According to r2SCAN+rVV10, an individual H₂ molecule on an unsupported graphene monolayer containing a single-ring six-vacancy cluster with 6 N_C substitutions on its rim (in the physisorbed state) (remark: the molecule can also react with the sheet) has a largest sheet-atom displacement of 0.00 Å and a total spin magnetic moment of 0.00 μB.